Simulation summary

Within r²SCAN, Hf3Ru3GeSi2 (P-62m) is found to have a N_5d(EF) of Hf in states/(eV·Hf atom) of 0.38, a N_4d(EF) of Ru in states/(eV·Ru atom) of 0.48, a N_4s(EF) of Ge in states/(eV·Ge atom) of 0.027, a N_4p(EF) of Ge in states/(eV·Ge atom) of 0.28 and a N_3p(EF) of Si in states/(eV·Si atom) of 0.13.

Within r²SCAN, ordered CuBSe1.5S0.5 (C2) is found to have a conduction-band effective mass of 0.45 m0.

Within r²SCAN, K2Mo2O5(SeO3)2 (Pnma) is found to have an electron occupation of the 2p subshell per oxygen atom of 4.8 and an O 2p-band center vs. VBM (occupied states) of -2.36 eV.

Within r²SCAN, CaPtCuGa2 (P4/nmm) is found to have a Fermi-level density of states g(EF) in the presence of SOC of 0.40 per eV per atom.

NaErCl4 (P2/c) was studied in r²SCAN+rVV10, where its effective mass of holes at 20° to the a-axis equals 2.3 m0, its hole effective mass at 20° from the normal to the ab plane equals 10 m0 and its hole effective mass along b equals 17 m0.

Sr2BiOsO6 (C2/m) was studied in r²SCAN, where its average Bader charge of Sr equals 1.63 e, its average Bader charge of Bi equals 1.95 e, its average Bader charge of Os equals 2.32 e and its average Bader charge of O equals -1.25 e.

Within r²SCAN, Au6Ge2Bi (C2/m) is found to have an interband contribution to ε2 at 3 eV of 8.2 and an interband contribution to ε2 at 5 eV of 5.3.

Within r²SCAN shifted to the HSE06 gap, CdMnPoO6 (P-31c) is found to have a calculated optical absorption onset relative to Eg of 0.38 eV, an E_onset (direct absorption, α = 10/μm) of 3.16 eV, an α_dir(589 nm) of 0.00 per μm and an ideal solar cell efficiency for a 0.5 μm thick absorber with direct absorption only of 5.7 %.

YPt3Al2 (P6_3/mmc) was studied in r²SCAN, where its rigidity modulus equals 71.7 GPa, its modulus of elasticity in tension equals 186 GPa, its Poisson's ratio σ equals 0.30, its mass density equals 11.8 g cm⁻³, its bulk modulus (K) equals 150 GPa and its AU equals 0.08.

ordered Ba0.5Sr0.5S (R-3m) was studied in r²SCAN+rVV10, where its band gap pressure coefficient equals -35.8 meV/GPa, its calculated volume deformation potential of the band gap aV equals 1.79 eV, its calculated rate of change of the minimum vertical gap with the natural logarithm of volume equals 2.06 eV and its bulk modulus (K) equals 50.1 GPa.

YTi2 (Cmcm) was studied in r²SCAN, where its volume per atom equals 23 Å3/atom.

C10H6N8 (P21/c) was studied in r²SCAN with spin–orbit coupling, where its valence-band spin-splitting energy equals 0.00 meV, its valence-band spin-splitting constant equals 0.00 eV Å, its spin-orbit-induced spin splitting in the conduction band equals 0.00 meV and its linear spin-splitting coefficient of the conduction band equals 0.00 eV Å.

K2Zn3(SeO3)4 (C2/c) was studied in r²SCAN, where its r2SCAN Eg w/o SOC equals 4.64 eV.

Within r²SCAN, SrPdSn (Pnma) is found to have an intraband plasma frequency of 3.34 eV, a root-mean-square Fermi velocity of 5.34 ×10⁵ m/s, a ρ·λ of 24.7 ×10⁻¹⁶ Ω m², a smallest intraband plasma frequency of 2.93 eV, a max. plasma freq. of 3.63 eV and a ρ0λ along the best axis of 20.7 ×10⁻¹⁶ Ω m².

Within HSE06, Ca2Fe2O5 (Ima2) is found to have a magnitude of the largest Fe magnetic moment within atomic spheres of 3.92 μB and a magnitude of the largest O magnetic moment within atomic spheres of 0.12 μB. Measurements on Ca2Fe2O5 (Pnma) find an ordered moment of 4.5 μB (for Fe, 4.2 K).

Sr2NbN3 (C2/c) was studied in HSE06, where its calculated minimum vertical gap between the valence and conduction bands equals 2.40 eV and its calculated Eg^SOC equals 1.97 eV.